First-principles data

| Crystal | Symmetry | System | Theory | Remark | Result |
|---|---|---|---|---|---|
| ordered Ga0.2Al0.8P0.2As0.8 | Imm2, no. 44 | - | PBEsol | - | volume 22 Å³/atom |
| Ca2HfBiO6 | R3, no. 146 | - | MACE-MPA-0 (machine-learned potential) | - | E_f -2.8 eV per atom |
| RuCu2O5 | I4mm, no. 107 | - | r²SCAN+D3(BJ) | - | volume 16 Å³/atom |
| Ta3Pd | Cmmm, no. 65 | at 4 GPa | r2SCAN | - | calculated energy band gap 0.0 eV |
| Ti3NbW2Ag2 | Pmm2 | at 3 GPa | r²SCAN+D3(BJ) | - | electronic density of states near the Fermi level (within about 0.2 eV) 0.901 states/eV per atom |
| KIrS2 | P-3m1, no. 164 | - | r²SCAN+D3(BJ) | - | directionally averaged hole effective mass (harmonic mean) 0.942 m_e |
| CrPt | Pmma, no. 51 | (001) biaxial strain, ε = -1% | PBEsol | - | volume 13 Å³/atom |
| KLiCdO2 | C2/m, no. 12 | - | r2SCAN | - | electron effective mass 0.40 m_e |
| BaPbSn2O6 | Pmm2, no. 25 | - | TPSS | doubtful: it includes the strain energy of another functional's geometry | E_f -1.9 eV per atom |
| NbW5Mo | Fmm2, no. 42 | (010) biaxial strain, ε = +2% | PET-OMat-S (machine-learned potential) | - | volume 17 Å³/atom |
| Zn5HgSe3Te3 | P3m1, no. 156 | at 0.5 GPa | r2SCAN | - | median of the energy distribution of optical transitions 4.902 eV |
| ZrV2C | Cmcm, no. 63 | - | PET-OMat-S (machine-learned potential) | - | bulk modulus K 192 GPa |
| Y2OS2 | P4/nmm | - | HSE06+D3(BJ) | - | calculated direct band gap 0.526 eV; second-order elastic constant C11 180.0 GPa; second-order elastic constant C12 53.52 GPa; second-order elastic constant C13 47.54 GPa; second-order elastic constant C33 137.4 GPa; second-order elastic constant C44 -18.65 GPa |
| RbHg2ScTe4 | I222, no. 23 | shear strain of +1.5% between the [010] and [100] directions | GLLB-SC | - | calculated direct band gap 2.672 eV |
| WFe2Ni | P4/mmm, no. 123 | (001) biaxial strain, ε = +0.8% | PBEsol+DMFT | - | calculated energy band gap 0.0 eV |
| W3CoNi4 | P4/mmm, no. 123 | using the Fe3CoNi4 cell parameters | SCAN | - | electronic density of states near the Fermi level (within about 0.2 eV) 0.751 states/eV per atom; electron spin polarization in an energy window around EF -24.55 %; largest local magnetic moment (spin contribution) 1.736 μB |
| Sn3Br4I2 | P-3m1, no. 164 | (0001) biaxial strain, ε = -1% | LDA | doubtful | directionally averaged hole effective mass (harmonic mean) 1.310 m_e |
| Hf4PtSe5Te5 | P3m1 | - | rMS-RPBEl | - | electronic density of states near the Fermi level (within about 0.4 eV) 0.217 states/eV per atom |
| Co3AuAl4 | P3m1, no. 156 | - | rVV10 | - | volume 14 Å³/atom |
| InGa2Te4 | Pm, no. 6 | - | LDA | doubtful: it includes the strain energy of another functional's geometry | E_f -0.2 eV per atom |
| Ag2SiSe2S | Cmc21, no. 36 | - | vdW-DF2 | - | E_f -0.3 eV per atom |
| TiCr2NbO8 | C222, no. 21 | using the TiV2NbO8 cell parameters | AM05 | - | electronic density of states near the Fermi level (within about 0.4 eV) 0.294 states/eV per atom; electron spin polarization in an energy window around EF 98.70 %; largest local magnetic moment (spin contribution) 2.364 μB |
| Y2NiO4 | Cmce, no. 64 | - | r2SCAN | - | largest local magnetic moment (spin contribution) 1.570 μB |
| LuNiGa5 | P4/mmm | +1.5% biaxial strain in the (001) plane | HSE12s | - | calculated energy band gap 0.0 eV |